First-principles data

PBEsol+DMFT predicts that a nanosheet of ZrVSe₄ [P2/m] (1L) has a highest long-lived on-site d-electron moment in the paramagnetic (PM) phase of 1.142 μB, a largest instantaneous d-electron local moment of 2.033 μB and an effective mass enhancement of 1.993.
r2SCAN gives a neutral vacancy on the S sublattice (V_{S}) (site 1 of 2) in Y₈GeP₃S₄ [R-3m] (simulation box of 32 atoms) an average nearest-neighbor outward relaxation at the defect site of 0.001 Å and a greatest distance moved by any host atom of 0.026 Å.
SCAN+rVV10 predicts that Cs₂TcBr₆ [Fm-3m] has a N(E) within ~0.2 eV of EF of 1.515 states/eV per atom.
LDA predicts that a (100)-oriented surface of UAs₂ [P4/nmm] (5.9-Å-thick slab) has an E_vac − EF of 3.96 eV.